BaSn2(01-11) surface (P-3m1, #164) (terminated by Sn over Ba) was studied in r²SCAN, where its outward relaxation of surface Sn atoms relative to the slab center equals 0.12 Å. Within r2SCAN with HSE06 band edges, boron-site beryllium in YBS3O12 (C2/c, #15) (remark: further charges may be stable) is found to have a 0–0 transition energy for electron capture starting from charge state 0 of 5.66 eV, a Franck–Condon shift for electron capture at charge 0 of 1.57 eV, an average phonon energy for electron capture in charge state 0 of 84 meV, a lower limit of the Huang-Rhys parameter for electron capture at q = 0 of 18.7, a classical activation energy for non-radiative electron capture by a centre of charge 0 of 2.66 eV and a peak emission energy Eem for electron capture at charge 0 (if radiative) of 4.09 eV.